* HfGeSi4C6 in P3m1, 1 + 1 superlattice: DFT (PBEsol) CBM effective mass 0.90 m₀
* GeBrI, sheet: rev-vdW-DF2 formation energy -0.66 eV/atom
* VSSe, 2D sheet, parallel bilayer, Se-on-V stacking: PBE+D3(BJ) lattice parameter a 3.222 angstrom, ⟨dNN⟩ 2.386 angstrom, thickness between the outermost atoms 9.079 angstrom, interlayer separation d (center to center) 6.013 angstrom
* SrPbBiTaO6 in Cm, no. 8, superlattice, 1/1 stacking: DFT (PBEsol) CBM effective mass 0.82 m₀